Calculated properties

compound  space group  case  theory  remark  result
antifluorite Rh2As  -  (100) surface plane  r2SCAN  -  surface energy per unit area 1.8 J m-2
cubic Hg3MoO6  Ia-3, No. 206  -  r2SCAN+U  -  net magnetization 0.0 μ_B/atom
tetragonal ZnGa2SnP4  I-42m, No. 121  -  HSE06  -  calculated minimum direct energy gap 2.13 eV; calculated band gap in the presence of spin-orbit coupling 2.01 eV
tetragonal FeAlN2  P-4m2, No. 115  (104) surface plane  r2SCAN  may be polar  surface energy per unit area 2.4 J m-2
cubic AgSe  Pa-3, No. 205  (111) surface plane  r2SCAN  -  ionization potential (IP) 5.0 eV
In2S3  R-3c  temperature: 300  Boltzmann equation in PET-MAD, on a structure that the potential relaxed and DFT didn't  -  relative weight of the Wigner coherence term in κ_lat at room temperature (BTE with an ML interatomic potential) 7.24 %; fractional four-phonon scattering rate Γ_4/Γ_tot of heat-carrying phonons at room temperature from the Boltzmann transport equation (BTE) using an ML interatomic potential 9.4 %; phonon mean free path at 50% cumulative lattice thermal conductivity at room temperature (BTE, machine-learning potential) 35.9 nm; lattice thermal conductivity along the a axis at room temperature from the Boltzmann transport equation with a machine learning interatomic potential 3.07 W/m-K; lattice contribution to the thermal conductivity along b at room temperature (Boltzmann transport, ML interatomic potential) 3.07 W/m-K; lattice contribution to the c-axis thermal conductivity at room temperature from Boltzmann transport theory with a machine learning potential (MLP) 4.41 W/m-K
trigonal AlCrF6  P312, No. 149  -  r2SCAN+U  the magnetic order is undecided  net magnetization 0.4 μ_B/atom
trigonal PtHfTiO6  P312, No. 149  -  r2SCAN+U  -  modulus of rigidity (G) 95 GPa; Young's modulus (Y) 251 GPa
monoclinic TaBP2O9  Cc, No. 9  -  r2SCAN  -  ΔE_f -2.6 eV/atom
trigonal TlTbF4  P3m1, No. 156  (01-11) surface plane  r2SCAN  -  surface energy per unit area 0.4 J m-2
trigonal HgGa2  P-3m1, No. 164  -  r2SCAN+rVV10  -  bulk modulus K 55 GPa
cubic LiSbSe2  Fd-3m, No. 227  -  r2SCAN+rVV10  -  average volume per atom 23 Å3/atom